Calculated properties

Crystal, Case, Method, Remark, "Maximum Hirshfeld spin moment on a single atom (Si), charge state 0 [Bohr magnetons]"
near-interfacial V_Si center in a Si₄O₅N₂-on-Si(001) stack, "site with 4 bonded Si neighbours, 3.3 Å into Si from interface 2", HSE, one site in one model; the carrier is trapped on other atoms nearby; its rebonding leaves an atom further out short of a bond; a broken-symmetry spin state, -0.51